{"formula": "VWCr₂", "sg": "Fm-3m", "xc": "DFT-PBEsol", "density of states within about 0.2 eV of the Fermi level [states/eV per atom]": 0.557, "mean Fermi velocity [10⁵ m/s]": 5.186, "shear modulus (Hill average) [GPa]": 115.2, "Young's modulus (Hill average) [GPa]": 302.9, "elastic constant C11 [GPa]": 495.7, "elastic constant C12 [GPa]": 161.7}
{"formula": "Y₄RuPt₃", "sg": "P4/mmm", "xc": "DFT-PBEsol", "density of states within about 0.4 eV of the Fermi level [states/eV per atom]": 0.445}
{"formula": "Sc₂InN", "sg": "Cmcm", "xc": "r²SCAN+D3(BJ)-ATM", "density of states within about 0.2 eV of the Fermi level [states/eV per atom]": 0.653}
{"formula": "K₂RuF₆", "sg": "P-3m1", "case": "neutral O interstitial (Oᵢ), 27-atom cell", "xc": "DFT-r2SCAN", "remark": "doubtful: the cells may be in different spin or electronic states, so their differences needn't come from the stated change", "density of states within about 0.4 eV of the Fermi level [states/eV per atom]": 0.231}
{"formula": "SrZnO₂", "sg": "P3₁21", "case": "substitutional N on the O site (NO), 1 in 18", "xc": "DFT-PBEsol", "substitution energy [eV]": 4.9}
{"formula": "RuRhFe₂P₄", "sg": "Pm", "xc": "r²SCAN+SOC", "density of states within about 0.4 eV of the Fermi level [states/eV per atom]": 0.385, "largest spin moment on one atom [μB]": 0.294, "largest orbital moment on one atom, in size [μB]": 0.002}
{"formula": "TaCuGe(001) surface", "sg": "Pnma", "case": "3.7 Å film", "xc": "HSE12s+SOC", "calculated band gap [eV]": 0.0}
{"formula": "Zr4NbZn5", "sg": "P4/mmm", "case": "(110) surface, 7.1 Å film", "xc": "DFT-HSE06", "work function [eV]": 4.2}
{"formula": "1T-HfTe₂", "sg": "P-3m1", "xc": "optPBE-vdW", "density of states within about 0.4 eV of the Fermi level [states/eV per atom]": 0.257}
{"formula": "CaCuP", "sg": "P6₃/mmc", "case": "substitutional Ge on the P site (GeP), 25% Ge", "xc": "DFT-r2SCAN", "density of states within about 0.4 eV of the Fermi level [states/eV per atom]": 0.177}
{"formula": "Ba2Pt5Au5", "sg": "Pmmm", "case": "Sr substituting for Ba (next to 6 Au and 12 Pt), 1 in 4", "xc": "DFT-r2SCAN", "substitution energy [eV]": 0.0}
{"formula": "RaCoN₃(010) surface", "sg": "C2/m", "case": "6.7 Å film", "xc": "DFT-r2SCAN", "work function [eV]": 2.4}
{"formula": "MgCd₂S₃", "sg": "P3m1", "case": "substitutional Bi on the S site (BiS) (site 1 of 6), 1 in 18", "xc": "PBEsol+D3(BJ)", "net spin moment of the cell [μB]": 1, "largest spin moment on one atom [μB]": 0.238}
{"formula": "RuCu₃Zn₄", "sg": "P4/mmm", "xc": "DFT (LDA)", "density of states within about 0.4 eV of the Fermi level [states/eV per atom]": 0.376}
{"formula": "NbWMo₂Se₈", "sg": "Cm", "case": "neutral W-on-Mo antisite (WMo) (site 2 of 2), 24-atom cell", "xc": "SOGGA", "density of states within about 0.4 eV of the Fermi level [states/eV per atom]": 0.338}
{"formula": "MgLa₂Ga₂", "sg": "P4/mbm", "xc": "DFT-PBEsol", "density of states within about 0.4 eV of the Fermi level [states/eV per atom]": 1.078}